We ran r2SCAN on an O atom (bonded to 2 In, 1 Ga and 1 Zn; 3.70 Å from the defect) at an O vacancy (charge 0; the missing O was bonded to 2 In and 1 Zn; nearest metals In at 1.8 Å, In at 1.8 Å, Zn at 2.9 Å, Zn at 3.4 Å and Ga at 3.6 Å) in amorphous InGaZnO4 (remark: such values missed their lab check; a learned potential made the glass) and found that its NQCC C_Q for ¹⁷O is -1.27 MHz and its η (EFG) is 0.49.